Calculated properties

We ran r2SCAN+rVV10 on the band of the O-H stretch of weakly hydrogen-bonded OH bonded to Si (the lower in wavenumber of 2 such; 4 modes per cell) on low-cristobalite SiO2(101) (single-silanol coverage: 4.9 nm⁻²) (1.6 nm² supercell) (remark: such values missed their lab check in r2SCAN+rVV10; rough for a hydrogen-bonded group) and found that its anharmonic wavenumber ν̃_anh (Morse approximation) is 3495 cm^-1.